Relaxed structures from a DFT study of interstitial O near the interface of amorphous SiO2 on amorphous InGaZnO4

They can include metastable forms and reference structures, such as a clean host or a free molecule. Learned potentials proposed many of the starting structures, and made any amorphous part.

A periodic cell (Ga20In20O151Si35Zn20, charge -2), relaxed in r2SCAN:
246
Lattice="11 0 0 0 11 0 0 0 26.3236" pbc="T T T"
O 6.856 4.515 0.068
O 7.608 9.936 0.12
Si 9.305 10.064 0.056
O 4.674 10.277 0.152
O 9.715 0.54 0.417
O 6.669 1.857 0.358
O 1.566 7.436 0.545
Zn 8.791 2.127 0.633
O 4.599 3.742 0.584
Zn 0.464 5.762 0.597
Ga 6.257 0.116 0.708
O 2.116 2.456 0.738
O 2.014 10.373 0.815
In 5.408 5.784 0.989
O 9.572 5.991 1.062
O 6.702 7.423 1.123
O 10.014 9.018 1.103
In 8.691 7.575 1.936
Ga 0.957 8.741 1.894
Zn 2.988 3.86 1.986
In 1.89 0.982 2.222
O 9.035 3.232 2.18
O 1.077 4.718 2.191
O 6.096 10.776 2.48
O 4.301 5.394 2.704
Zn 4.644 9.382 2.7
O 2.73 8.46 2.833
Ga 10.685 3.614 2.866
O 6.011 2.839 3.144
O 10.966 7.5 3.081
O 0.75 10.247 3.15
O 0.426 2.005 3.305
O 3.527 10.927 3.294
O 3.139 2.527 3.441
Zn 7.875 2.515 3.525
O 8.203 8.598 3.652
Ga 5.585 4.504 3.794
Zn 3.677 7 3.767
O 7.041 5.629 3.862
Zn 0.807 5.922 3.912
Zn 7.431 10.319 3.888
In 5.052 1.201 4
O 5.166 8.207 4.232
Ga 2.268 9.85 4.168
O 8.586 0.845 4.261
O 10.376 4.549 4.482
In 10.677 0.616 4.686
Zn 6.856 7.42 4.844
In 9.98 8.194 4.817
O 2.433 6.132 4.928
Ga 2.608 2.223 5.196
O 6.147 10.871 5.257
O 1.813 0.562 5.379
In 8.418 4.981 5.393
O 7.335 3.175 5.533
O 4.812 4.607 5.453
O 2.718 8.997 5.699
O 8.571 6.997 5.787
O 10.688 9.831 5.76
O 4.316 1.912 5.906
Zn 5.066 9.302 5.981
O 0.216 6.988 6.109
O 10.174 1.907 6.292
O 1.907 3.585 6.256
Zn 10.922 3.704 6.342
Ga 3.201 5.002 6.295
In 8.004 1.297 6.388
Ga 1.914 7.543 6.531
Ga 5.679 3.539 6.753
O 6.26 7.961 6.947
O 9.505 4.811 7.258
In 2.094 10.495 7.259
O 8.271 10.484 7.342
O 3.046 6.409 7.44
O 6.21 1.856 7.595
O 6.68 4.942 7.616
Ga 10.117 6.605 7.59
O 4.296 10.165 7.571
Ga 4.587 0.981 7.676
Zn 10.132 9.832 7.654
O 4.058 3.933 7.885
Ga 7.587 8.856 7.862
O 2.822 1.306 8.179
O 9.285 8.124 8.228
O 1.598 8.621 8.16
Zn 10.435 1.687 8.335
O 0.412 0.044 8.388
O 8.565 2.256 8.42
Zn 5.778 6.639 8.412
Ga 2.454 3.068 8.463
Ga 8.023 4.066 8.613
O 0.616 3.274 8.733
O 0.462 6.108 8.806
Ga 6.902 1.49 9.433
In 2.36 6.974 9.425
O 4.415 7.655 9.472
O 6.941 9.163 9.566
O 5.116 0.741 9.66
Ga 10.84 4.644 9.752
In 4.865 9.625 9.776
O 6.689 3.338 9.881
Zn 4.904 4.103 9.889
O 9.01 4.976 9.888
Zn 1.004 9.668 9.982
O 3.183 3.078 10.237
O 6.4 6.206 10.416
O 3.6 5.567 10.577
O 2.924 10.149 10.667
O 10.347 10.396 10.659
O 7.807 0.736 10.828
In 3.196 1.156 10.936
In 8.479 9.533 10.963
O 1.457 8.039 11.071
Ga 8.057 5.965 11.233
O 9.869 2.666 11.327
Ga 4.874 6.759 11.331
O 0.634 5.025 11.361
O 9.17 7.399 11.452
Ga 10.57 0.966 11.649
Zn 2.471 4.298 11.585
O 1.299 1.633 11.844
In 7.827 2.699 11.82
O 4.837 8.548 12.005
O 5.746 2.593 12.259
In 0.131 7.01 12.354
O 7.657 4.72 12.536
Zn 10.759 3.858 12.685
In 2.803 8.975 12.7
O 7.624 9.376 12.802
O 3.675 1.174 12.984
O 4.636 5.824 13.089
O 10.027 0.097 13.207
O 2.253 6.992 13.378
O 6.011 0.185 13.514
Si 5.192 1.59 13.456
O 2.499 4.297 13.476
Ga 5.858 9.239 13.511
O 10.267 5.556 13.635
O 1.518 10.371 13.555
O 10.59 8.528 13.739
Zn 7.992 0.156 13.865
In 1.807 1.645 13.938
O 8.251 2.114 13.867
In 6.017 4.278 13.86
Si 3.157 5.73 13.893
Si 10.993 10.076 14.089
O 10.883 2.643 14.161
Zn 8.665 8.407 14.225
O 6.615 7.841 14.548
O 4.19 9.359 14.485
O 5.237 2.558 14.723
Si 9.438 2.508 14.932
Si 9.74 5.447 15.158
O 8.549 9.998 15.336
O 9.054 4.018 15.436
O 6.373 5.32 15.533
O 3.423 5.82 15.494
O 8.667 6.664 15.458
O 10.926 10.48 15.628
Si 6.995 6.754 15.678
O 2.244 2.099 15.823
O 9.476 1.48 16.142
O 0.003 5.603 16.144
Si 4.233 9.829 16.057
O 5.585 10.684 16.315
O 2.906 10.641 16.466
Si 9.421 10.836 16.507
Si 2.521 1.12 17.045
O 4.424 3.893 17.003
Si 3.574 5.24 16.998
O 4.314 8.556 17.044
O 6.685 7.327 17.166
O 6.287 1.953 17.44
Si 6.491 0.341 17.508
O 8.001 10.954 17.465
O 2.092 4.983 17.625
Si 0.532 5.386 17.636
Si 4.938 2.684 17.91
Si 5.261 7.575 17.897
O 10.245 10.484 17.942
O 3.756 1.6 17.988
O 4.374 6.233 18.012
O 1.3 1.11 18.088
O 0.365 6.832 18.363
O 10.649 4.293 18.452
Si 0.014 0.536 18.843
O 5.894 10.832 18.953
O 10.081 1.814 19.278
O 5.279 3.244 19.405
O 5.636 8.203 19.356
Si 10.369 3.323 19.719
O 2.377 7.92 19.746
Si 0.897 7.245 19.81
Si 5.558 9.697 20.009
O 0.526 10.857 20.233
O 3.071 4.2 20.483
O 10.905 8.299 20.533
O 4.025 9.854 20.526
O 9.119 3.894 20.624
O 0.666 3.328 20.702
Si 4.644 3.929 20.682
O 1.003 5.913 20.718
O 5.312 5.384 20.953
Si 3.088 8.651 21.012
Si 1.649 4.507 21.152
Si 0.446 9.65 21.266
O 6.459 9.814 21.353
O 3.893 7.531 21.869
O 1.904 9.297 21.905
O 4.873 3.019 22.008
Si 8.768 3.902 22.196
Si 4.956 6.367 22.177
O 7.468 2.996 22.514
O 10.514 10.04 22.507
O 6.363 7.015 22.595
O 1.841 4.616 22.755
O 8.477 5.411 22.778
O 8.806 8.064 22.826
Si 6.512 10.374 22.875
O 5.883 0.861 22.984
Si 6.013 2.46 23.001
O 10.079 3.408 23.014
Si 7.836 6.837 23.191
O 8.083 10.587 23.234
O 4.332 5.455 23.392
Si 9.28 9.529 23.369
Si 2.871 4.971 23.932
O 5.829 9.393 23.947
O 5.731 2.981 24.515
Si 10.504 3.41 24.578
O 0.669 2.315 24.83
O 2.925 3.609 24.819
O 2.336 6.268 24.767
O 7.655 6.835 24.821
O 9.709 9.461 24.923
O 2.911 0.848 25.14
O 2.815 9.02 25.1
O 10.853 4.896 25.186
O 9.078 3.142 25.345
Si 2.177 2.298 25.448
In 6.208 8.37 25.633
In 8.69 5.222 25.741
Si 2.755 7.51 25.728
Si 3.101 10.412 25.927
Si 5.9 3.204 26.105
O 4.315 7.222 26.192

A periodic cell (Ga20In20O151Si35Zn20), relaxed in r2SCAN:
246
Lattice="11 0 0 0 11 0 0 0 26.3236" pbc="T T T"
O 6.845 4.567 0.011
Si 9.288 10.098 0.118
O 4.707 10.318 0.105
O 7.594 9.988 0.169
O 6.685 1.913 0.397
O 9.726 0.57 0.462
O 1.527 7.491 0.535
Zn 8.808 2.17 0.63
O 4.604 3.776 0.577
Zn 0.435 5.794 0.595
Ga 6.256 0.178 0.73
O 2.125 2.505 0.729
O 2.053 10.43 0.814
In 5.389 5.824 0.948
O 9.533 6.032 1.019
O 6.629 7.497 1.175
O 9.974 9.053 1.182
In 8.626 7.581 1.925
Ga 0.922 8.742 1.906
Zn 2.998 3.885 1.975
In 1.904 1.012 2.205
O 9.05 3.251 2.2
O 1.071 4.743 2.19
O 6.083 10.794 2.495
O 4.321 5.414 2.697
Zn 4.645 9.379 2.687
O 2.735 8.466 2.823
Ga 10.702 3.621 2.869
O 10.975 7.488 3.087
O 0.749 10.252 3.149
O 6.028 2.853 3.156
O 0.462 2.026 3.333
O 3.534 10.938 3.303
O 3.159 2.542 3.432
Zn 7.885 2.5 3.51
O 8.182 8.553 3.702
Ga 5.591 4.521 3.783
Zn 3.687 7.009 3.75
O 7.054 5.639 3.916
Zn 0.824 5.92 3.904
Zn 7.433 10.298 3.866
In 5.063 1.209 3.993
Ga 2.279 9.849 4.145
O 8.591 0.826 4.24
O 5.169 8.224 4.244
O 10.39 4.538 4.505
In 10.676 0.607 4.662
In 9.991 8.182 4.801
O 2.45 6.132 4.926
Zn 6.86 7.404 4.887
Ga 2.595 2.213 5.168
O 6.19 10.895 5.275
O 1.796 0.559 5.384
In 8.434 4.948 5.393
O 4.816 4.591 5.451
O 7.338 3.148 5.56
O 2.697 9.006 5.69
O 10.629 9.837 5.774
O 4.304 1.899 5.902
O 8.635 6.961 5.874
Zn 5.073 9.31 5.948
O 0.237 6.994 6.094
O 10.158 1.86 6.309
O 1.909 3.563 6.263
Zn 10.915 3.655 6.321
Ga 3.199 4.976 6.273
In 7.972 1.232 6.358
Ga 1.942 7.523 6.498
Ga 5.679 3.501 6.725
O 6.259 7.928 6.925
In 2.046 10.478 7.241
O 9.5 4.762 7.291
O 3.085 6.393 7.42
Ga 10.064 6.611 7.508
O 4.301 10.133 7.55
O 8.217 10.481 7.453
Ga 4.566 0.955 7.64
O 6.19 1.827 7.596
O 6.656 4.896 7.645
Zn 10.09 9.82 7.646
O 4.055 3.902 7.892
Ga 7.579 8.8 7.864
O 2.805 1.253 8.177
O 1.628 8.603 8.155
Zn 10.421 1.65 8.335
Zn 5.722 6.577 8.343
O 9.279 8.11 8.292
O 8.547 2.202 8.44
Ga 2.46 3.018 8.452
O 0.376 10.986 8.459
Ga 8.02 4.011 8.599
O 0.624 3.227 8.742
O 0.427 6.127 8.764
Ga 6.889 1.44 9.394
In 2.359 6.934 9.372
O 4.429 7.595 9.477
Ga 10.836 4.648 9.648
O 6.909 9.048 9.579
O 5.106 0.691 9.659
In 4.837 9.585 9.682
Zn 4.91 4.082 9.833
O 6.69 3.271 9.916
O 9.005 4.874 9.928
Zn 0.994 9.621 9.958
O 3.214 3.007 10.236
O 6.348 6.052 10.417
O 3.546 5.534 10.572
O 2.935 10.087 10.667
O 7.741 0.656 10.829
O 10.386 10.303 10.844
In 8.436 9.583 10.874
In 3.233 1.091 10.963
O 1.452 7.964 11.03
Ga 7.989 5.813 11.225
O 0.598 4.932 11.312
Ga 4.856 6.695 11.302
O 9.832 2.488 11.399
Zn 2.43 4.234 11.515
O 9.022 7.268 11.66
Ga 10.668 0.88 11.794
In 7.8 2.62 11.799
O 1.354 1.629 11.913
O 4.87 8.467 12.023
O 5.785 2.478 12.348
In 0.201 6.86 12.296
Zn 10.62 3.804 12.604
O 7.678 4.606 12.589
In 2.822 8.85 12.612
O 7.661 9.443 12.805
O 3.689 1.095 13.043
O 4.635 5.707 13.08
O 2.247 6.841 13.321
O 10.073 0.037 13.409
O 2.524 4.156 13.449
Si 5.192 1.51 13.542
Ga 5.82 9.196 13.53
O 1.535 10.175 13.473
O 10.291 5.465 13.63
Zn 8.61 7.899 13.579
O 10.524 8.381 13.592
O 6.024 0.11 13.669
Zn 8.034 0.144 13.67
In 1.977 2.033 13.94
In 6.022 4.204 13.895
Si 3.17 5.619 13.877
O 8.286 2.032 13.967
Si 0.059 9.853 13.978
O 10.915 2.649 14.134
O 6.696 7.781 14.416
O 4.12 9.22 14.488
O 5.168 2.521 14.78
Si 9.52 2.477 14.948
Si 9.773 5.401 15.16
O 8.666 6.599 15.362
O 9.123 3.959 15.505
O 6.348 5.313 15.538
O 3.393 5.714 15.478
Si 7.019 6.734 15.624
O 0.076 9.925 15.646
O 9.603 9.719 15.79
O 2.119 2.031 15.918
Si 4.021 9.726 16.042
O 0.018 5.673 16.136
O 9.73 1.429 16.167
O 5.246 10.744 16.284
O 2.676 10.51 16.465
O 7.694 10.903 16.704
Si 9.28 0.008 16.779
O 4.272 3.794 17.047
Si 3.544 5.21 17.014
Si 2.412 1.005 17.09
O 6.678 7.413 17.054
O 4.247 8.512 17.075
Si 6.288 0.324 17.349
O 6.19 1.924 17.455
O 2.061 5.082 17.67
Si 0.516 5.543 17.651
Si 5.275 7.548 17.863
O 3.689 1.449 18.013
Si 4.814 2.612 17.965
O 4.456 6.165 17.959
O 1.187 0.975 18.14
O 9.887 10.748 18.236
O 0.398 7.016 18.321
O 10.568 4.524 18.488
O 6.178 10.687 18.83
Si 10.9 0.73 19.041
O 10.029 2.071 19.301
O 5.702 8.141 19.32
O 5.188 3.165 19.441
O 2.453 8.056 19.663
Si 10.307 3.58 19.773
Si 0.969 7.404 19.766
Si 5.71 9.646 19.956
O 0.345 0.085 20.444
O 4.177 9.918 20.407
O 3.053 4.238 20.49
O 0.002 8.474 20.497
O 0.623 3.513 20.704
Si 4.614 3.931 20.712
O 9.073 4.125 20.696
O 1.079 6.071 20.669
O 5.306 5.383 20.927
Si 3.191 8.763 20.928
Si 1.656 4.649 21.152
Si 0.513 9.766 21.344
O 6.59 9.801 21.297
O 3.952 7.608 21.783
O 2.045 9.491 21.803
O 4.844 3.039 22.044
Si 4.972 6.409 22.13
Si 8.751 3.982 22.276
O 7.445 3.067 22.51
O 6.402 7.023 22.522
O 1.821 4.745 22.749
O 10.682 9.949 22.691
Si 6.62 10.393 22.823
O 5.961 0.87 22.886
O 8.839 8.077 22.863
Si 6.015 2.468 22.997
O 10.076 3.425 23.017
O 8.478 5.434 23.008
O 8.195 10.625 23.168
Si 7.812 6.905 23.254
O 4.321 5.539 23.361
Si 9.339 9.526 23.43
Si 2.867 5.051 23.927
O 5.942 9.412 23.891
O 5.721 2.931 24.525
Si 10.514 3.437 24.583
O 0.685 2.349 24.822
O 2.924 3.677 24.796
O 2.332 6.335 24.772
O 7.573 6.944 24.87
O 9.67 9.457 25.001
O 2.941 0.912 25.128
O 2.811 9.081 25.089
O 10.86 4.927 25.181
O 9.084 3.172 25.345
Si 2.194 2.356 25.436
In 8.68 5.273 25.666
Si 2.731 7.577 25.733
In 6.157 8.468 25.663
Si 3.116 10.473 25.91
Si 5.906 3.234 26.099
O 4.287 7.29 26.208

A periodic cell (Ga20In20O151Si35Zn20), relaxed in r2SCAN:
246
Lattice="11 0 0 0 11 0 0 0 26.3236" pbc="T T T"
O 6.872 4.531 0.023
O 7.625 9.951 0.14
Si 9.322 10.074 0.085
O 4.727 10.276 0.126
O 9.748 0.545 0.449
O 6.716 1.878 0.419
O 1.547 7.461 0.524
Zn 8.835 2.143 0.644
O 4.633 3.741 0.599
Zn 0.449 5.777 0.598
Ga 6.292 0.137 0.73
O 2.152 2.486 0.746
O 2.063 10.402 0.819
In 5.409 5.791 0.949
O 9.544 6.019 1.007
O 6.64 7.472 1.175
O 10.003 9.028 1.152
In 8.642 7.574 1.913
Ga 0.939 8.733 1.889
Zn 3.011 3.873 1.985
In 1.906 0.994 2.212
O 9.061 3.242 2.205
O 1.083 4.735 2.2
O 6.099 10.779 2.498
O 4.327 5.403 2.699
Zn 4.651 9.373 2.682
O 2.734 8.455 2.823
Ga 10.711 3.619 2.877
O 10.977 7.483 3.074
O 6.034 2.849 3.171
O 0.75 10.242 3.152
O 0.464 2.019 3.331
O 3.538 10.926 3.305
O 3.168 2.532 3.44
Zn 7.888 2.491 3.505
Zn 3.695 7 3.746
O 8.187 8.551 3.689
Ga 5.595 4.517 3.794
O 7.057 5.64 3.917
Zn 0.831 5.925 3.905
Zn 7.432 10.293 3.886
In 5.062 1.203 3.997
Ga 2.28 9.836 4.143
O 5.167 8.224 4.243
O 8.584 0.828 4.253
O 10.397 4.543 4.51
In 10.674 0.618 4.674
In 9.998 8.198 4.783
O 2.451 6.147 4.935
Zn 6.857 7.407 4.882
Ga 2.603 2.22 5.175
O 6.178 10.89 5.285
O 1.795 0.57 5.385
In 8.441 4.952 5.384
O 4.813 4.603 5.455
O 7.328 3.166 5.581
O 2.705 9.016 5.7
O 10.62 9.847 5.775
O 4.309 1.904 5.911
O 8.642 6.971 5.869
Zn 5.045 9.312 5.957
O 0.234 7.021 6.089
O 10.141 1.884 6.308
O 1.915 3.575 6.261
Zn 10.92 3.67 6.338
Ga 3.2 4.997 6.281
In 7.959 1.255 6.371
Ga 1.934 7.539 6.513
Ga 5.673 3.52 6.74
O 6.243 7.934 6.913
In 2.05 10.502 7.239
O 9.489 4.781 7.294
O 3.066 6.406 7.44
Ga 10.03 6.649 7.485
O 8.214 10.507 7.454
O 6.183 1.845 7.628
O 4.293 10.15 7.574
Ga 4.566 0.969 7.652
O 6.635 4.923 7.663
Zn 10.085 9.841 7.651
Ga 7.546 8.836 7.841
O 4.048 3.924 7.892
O 2.808 1.274 8.19
O 1.624 8.633 8.169
Zn 10.408 1.672 8.332
O 9.242 8.14 8.292
O 0.377 0.02 8.434
Ga 2.448 3.041 8.437
Zn 5.702 6.623 8.372
O 8.533 2.214 8.463
Ga 8.008 4.03 8.589
O 0.607 3.266 8.696
O 0.395 6.186 8.746
Ga 6.877 1.462 9.444
In 2.333 6.958 9.393
O 4.391 7.641 9.496
Ga 10.815 4.688 9.604
O 6.865 9.092 9.55
O 5.095 0.713 9.698
In 4.792 9.619 9.742
Zn 4.895 4.126 9.83
O 6.675 3.31 9.92
O 8.982 4.902 9.922
Zn 1.001 9.646 9.949
O 3.191 3.044 10.224
O 6.31 6.122 10.43
O 3.549 5.567 10.573
O 2.883 10.143 10.743
In 8.429 9.558 10.814
O 10.354 10.312 10.756
O 7.735 0.695 10.908
In 3.211 1.145 10.97
O 1.453 8.009 11.069
O 0.632 4.973 11.231
Ga 7.964 5.867 11.194
O 9.817 2.526 11.313
Ga 4.809 6.75 11.341
Zn 2.453 4.274 11.518
O 9.028 7.303 11.604
Ga 10.604 0.892 11.704
In 7.794 2.754 11.783
O 1.3 1.619 11.909
O 4.759 8.507 12.075
O 5.765 2.534 12.332
In 0.192 6.885 12.284
Zn 10.777 3.723 12.502
O 7.648 4.71 12.598
In 2.695 8.949 12.743
O 7.538 9.438 12.695
O 3.657 1.161 13.057
O 4.592 5.735 13.111
O 9.922 0.078 13.274
Zn 7.903 0.245 13.354
O 2.465 4.168 13.434
O 2.209 6.875 13.388
Si 5.17 1.591 13.534
Zn 8.533 7.948 13.482
O 10.473 8.448 13.523
O 10.475 5.364 13.554
Ga 5.748 9.237 13.556
O 5.952 0.154 13.673
O 1.372 10.262 13.741
O 8.216 2.098 13.893
Si 3.118 5.616 13.899
In 1.913 1.964 13.968
In 6.036 4.304 13.955
Si 10.82 9.931 14.047
O 10.87 2.599 14.097
O 6.695 7.89 14.471
O 4.044 9.244 14.54
O 5.189 2.591 14.783
Si 9.451 2.489 14.885
O 9.017 6.67 14.998
Si 9.965 5.311 15.071
O 9.114 3.995 15.424
O 3.369 5.619 15.503
O 6.402 5.454 15.562
O 10.242 10.009 15.577
Si 6.828 6.949 15.798
O 2.167 2.277 15.925
O 9.614 1.499 16.145
O 0.116 5.543 16.142
Si 3.928 9.79 16.087
O 8.437 7.057 16.286
O 2.674 10.766 16.343
O 5.319 10.568 16.35
O 7.843 10.68 16.648
Si 9.439 10.958 16.613
Si 3.527 5.086 17.029
Si 2.454 1.214 17.075
O 4.531 3.845 17.101
O 6.178 7.658 17.067
O 3.8 8.63 17.208
Si 6.446 0.159 17.326
O 6.312 1.773 17.427
O 2.066 4.74 17.657
Si 0.585 5.383 17.667
O 3.764 1.531 17.989
Si 4.999 2.577 17.96
O 4.161 6.206 18.02
Si 4.846 7.651 17.961
O 1.228 1.155 18.122
O 10.03 10.725 18.091
O 0.625 6.886 18.282
O 10.549 4.471 18.518
O 6.275 10.581 18.836
Si 10.953 0.715 18.976
O 10.02 1.993 19.341
O 5.416 8.152 19.405
O 5.368 3.101 19.457
Si 1.115 7.323 19.747
O 2.551 8.081 19.711
Si 10.301 3.509 19.796
Si 5.672 9.655 20.001
O 0.432 10.967 20.316
O 3.088 3.972 20.436
O 0.078 8.343 20.463
O 4.178 10.026 20.537
O 1.283 5.981 20.623
O 0.622 3.458 20.717
Si 4.671 3.852 20.689
O 9.076 4.062 20.727
O 5.193 5.378 20.889
Si 3.231 8.799 21.008
Si 1.744 4.522 21.117
Si 0.52 9.686 21.278
O 6.603 9.748 21.314
O 3.986 7.643 21.871
O 2.021 9.453 21.853
O 4.929 3.025 22.053
Si 4.974 6.392 22.128
Si 8.788 3.92 22.312
O 6.448 6.941 22.457
O 7.509 2.979 22.572
O 10.608 9.936 22.561
O 1.925 4.656 22.712
Si 6.602 10.335 22.842
O 5.953 0.817 22.913
O 8.856 8.02 22.872
Si 6.056 2.414 23.027
O 10.129 3.387 23.036
O 8.504 5.372 23.047
O 8.166 10.563 23.218
Si 7.825 6.849 23.25
O 4.374 5.519 23.385
Si 9.341 9.486 23.407
Si 2.913 5.017 23.923
O 5.903 9.34 23.884
O 5.743 2.882 24.549
Si 10.554 3.405 24.605
O 2.345 6.312 24.735
O 0.724 2.317 24.842
O 2.959 3.661 24.82
O 7.56 6.901 24.861
O 9.741 9.45 24.966
O 2.833 9.055 25.094
O 2.981 0.889 25.152
O 10.895 4.899 25.191
O 9.121 3.143 25.36
Si 2.233 2.335 25.453
In 8.698 5.242 25.658
Si 2.746 7.541 25.716
In 6.158 8.426 25.663
Si 3.138 10.441 25.922
Si 5.934 3.197 26.121
O 4.297 7.243 26.201

A periodic cell (Ga20In20O151Si35Zn20), relaxed in r2SCAN:
246
Lattice="11 0 0 0 11 0 0 0 26.3236" pbc="T T T"
O 6.872 4.532 0.022
O 7.624 9.951 0.142
Si 9.32 10.073 0.087
O 4.727 10.277 0.124
O 9.748 0.544 0.447
O 6.716 1.879 0.419
O 1.546 7.462 0.524
Zn 8.835 2.143 0.643
O 4.633 3.741 0.598
Zn 0.448 5.777 0.598
Ga 6.291 0.138 0.731
O 2.152 2.487 0.745
O 2.064 10.403 0.819
In 5.409 5.791 0.948
O 9.543 6.019 1.006
O 6.639 7.471 1.175
O 10.002 9.028 1.155
In 8.641 7.573 1.913
Ga 0.938 8.732 1.889
Zn 3.01 3.873 1.985
In 1.907 0.995 2.211
O 9.06 3.242 2.204
O 1.083 4.735 2.2
O 6.098 10.779 2.498
O 4.327 5.403 2.698
Zn 4.651 9.372 2.682
O 2.734 8.454 2.823
Ga 10.71 3.619 2.876
O 10.977 7.482 3.075
O 6.033 2.849 3.17
O 0.75 10.242 3.152
O 0.463 2.018 3.329
O 3.538 10.926 3.305
O 3.166 2.532 3.439
Zn 7.887 2.49 3.504
Zn 3.694 6.999 3.746
O 8.186 8.55 3.689
Ga 5.594 4.517 3.794
O 7.056 5.64 3.916
Zn 0.831 5.924 3.905
Zn 7.432 10.292 3.885
In 5.062 1.203 3.997
Ga 2.279 9.836 4.142
O 5.166 8.224 4.244
O 8.583 0.828 4.252
O 10.396 4.542 4.51
In 10.673 0.618 4.673
In 9.997 8.197 4.782
O 2.45 6.147 4.935
Zn 6.857 7.407 4.883
Ga 2.602 2.22 5.174
O 6.178 10.89 5.285
O 1.794 0.57 5.384
In 8.44 4.951 5.383
O 4.812 4.603 5.455
O 7.326 3.165 5.58
O 2.703 9.016 5.7
O 10.618 9.847 5.774
O 4.308 1.904 5.91
O 8.641 6.97 5.868
Zn 5.045 9.312 5.957
O 0.233 7.02 6.088
O 10.141 1.883 6.307
O 1.913 3.575 6.259
Zn 10.919 3.669 6.338
Ga 3.199 4.996 6.281
In 7.959 1.254 6.37
Ga 1.933 7.538 6.513
Ga 5.672 3.52 6.739
O 6.244 7.934 6.914
In 2.048 10.501 7.239
O 9.487 4.78 7.293
O 3.065 6.406 7.44
Ga 10.029 6.648 7.484
O 8.213 10.507 7.455
O 6.181 1.845 7.626
O 4.292 10.15 7.573
Ga 4.564 0.969 7.652
O 6.634 4.923 7.663
Zn 10.083 9.84 7.651
Ga 7.545 8.836 7.844
O 4.047 3.923 7.892
O 2.804 1.274 8.187
O 1.623 8.633 8.169
Zn 10.406 1.671 8.333
O 9.241 8.139 8.29
O 0.375 0.019 8.436
Ga 2.447 3.041 8.437
Zn 5.702 6.622 8.373
O 8.531 2.216 8.46
Ga 8.007 4.03 8.589
O 0.605 3.266 8.695
O 0.396 6.185 8.744
Ga 6.874 1.463 9.44
In 2.333 6.958 9.393
O 4.391 7.641 9.496
Ga 10.815 4.688 9.603
O 6.865 9.092 9.553
O 5.091 0.714 9.696
In 4.79 9.619 9.741
Zn 4.894 4.125 9.829
O 6.674 3.309 9.92
O 8.982 4.901 9.921
Zn 0.999 9.646 9.95
O 3.189 3.043 10.224
O 6.311 6.122 10.431
O 3.55 5.566 10.573
O 2.882 10.142 10.744
In 8.425 9.567 10.817
O 10.354 10.312 10.761
O 7.731 0.694 10.9
In 3.211 1.145 10.973
O 1.452 8.008 11.068
O 0.631 4.972 11.23
Ga 7.964 5.863 11.195
O 9.815 2.522 11.316
Ga 4.81 6.749 11.341
Zn 2.451 4.274 11.518
O 9.027 7.3 11.607
Ga 10.607 0.89 11.711
In 7.792 2.745 11.784
O 1.301 1.62 11.913
O 4.76 8.507 12.075
O 5.764 2.529 12.333
In 0.19 6.884 12.283
Zn 10.773 3.723 12.501
O 7.649 4.704 12.597
In 2.695 8.947 12.743
O 7.54 9.441 12.701
O 3.656 1.159 13.061
O 4.593 5.734 13.111
O 9.924 0.077 13.28
Zn 7.906 0.24 13.382
O 2.468 4.167 13.434
O 2.21 6.873 13.387
Si 5.17 1.588 13.537
Zn 8.533 7.946 13.482
O 10.472 8.445 13.526
O 10.475 5.362 13.554
Ga 5.748 9.235 13.557
O 5.953 0.153 13.679
O 1.374 10.257 13.742
O 8.217 2.097 13.9
Si 3.12 5.616 13.899
In 1.917 1.971 13.972
In 6.037 4.302 13.955
O 10.871 2.6 14.097
Si 10.822 9.927 14.05
O 6.695 7.886 14.469
O 4.045 9.242 14.541
O 5.188 2.591 14.783
Si 9.455 2.489 14.889
O 9.017 6.669 14.999
Si 9.967 5.311 15.072
O 9.118 3.995 15.428
O 3.37 5.619 15.503
O 6.403 5.451 15.563
O 10.246 10.006 15.582
Si 6.828 6.947 15.797
O 2.162 2.277 15.93
O 9.621 1.499 16.147
O 0.119 5.547 16.141
Si 3.929 9.789 16.087
O 8.437 7.056 16.286
O 2.676 10.767 16.341
O 5.32 10.566 16.351
O 7.844 10.682 16.641
Si 9.442 10.957 16.615
Si 3.528 5.087 17.03
Si 2.454 1.212 17.077
O 4.53 3.844 17.101
O 6.177 7.658 17.064
O 3.8 8.63 17.209
Si 6.449 0.159 17.324
O 6.313 1.773 17.427
O 2.066 4.742 17.658
Si 0.586 5.387 17.667
O 3.765 1.53 17.99
Si 5 2.576 17.96
O 4.162 6.205 18.021
Si 4.847 7.651 17.961
O 1.231 1.146 18.128
O 10.027 10.725 18.095
O 0.628 6.891 18.282
O 10.548 4.477 18.518
O 6.284 10.579 18.834
Si 10.95 0.716 18.979
O 10.02 1.998 19.335
O 5.42 8.152 19.404
O 5.369 3.101 19.457
Si 1.119 7.326 19.746
O 2.555 8.084 19.71
Si 10.3 3.513 19.794
Si 5.678 9.654 19.999
O 0.421 10.972 20.325
O 3.088 3.969 20.437
O 0.082 8.346 20.463
O 4.184 10.028 20.534
O 1.288 5.983 20.622
O 0.621 3.462 20.715
Si 4.671 3.852 20.688
O 9.076 4.064 20.726
O 5.19 5.379 20.887
Si 3.235 8.803 21.005
Si 1.745 4.524 21.116
Si 0.522 9.688 21.281
O 6.607 9.747 21.313
O 2.027 9.461 21.849
O 3.988 7.647 21.87
O 4.931 3.025 22.053
Si 4.973 6.393 22.127
Si 8.788 3.921 22.311
O 6.448 6.94 22.455
O 7.51 2.979 22.572
O 10.616 9.929 22.57
O 1.923 4.657 22.712
Si 6.606 10.336 22.841
O 5.956 0.817 22.911
O 8.856 8.02 22.871
Si 6.057 2.414 23.026
O 10.13 3.388 23.035
O 8.504 5.373 23.048
Si 7.824 6.849 23.25
O 8.171 10.565 23.214
O 4.372 5.521 23.383
Si 9.343 9.484 23.408
Si 2.912 5.019 23.922
O 5.909 9.34 23.883
O 5.744 2.882 24.548
Si 10.554 3.406 24.604
O 2.345 6.313 24.735
O 0.725 2.318 24.841
O 2.959 3.662 24.82
O 7.558 6.902 24.86
O 9.737 9.446 24.969
O 2.832 9.056 25.094
O 2.981 0.89 25.152
O 10.895 4.899 25.19
O 9.121 3.144 25.359
Si 2.233 2.336 25.453
In 8.698 5.242 25.657
Si 2.745 7.542 25.716
In 6.157 8.427 25.663
Si 3.138 10.442 25.921
Si 5.934 3.197 26.12
O 4.296 7.244 26.2
